| crystal | space group | method | remark | E<sub>f</sub> [eV per atom] |
|---|---|---|---|---|
| Pb<sub>8</sub>SSe<sub>3</sub>Te<sub>4</sub> | R-3m | rev-vdW-DF2 | - | -0.51 |
| BaSeI | Immm | PBEsol+D3(BJ) | doubtful: it includes the strain energy of another functional's geometry | -1.77 |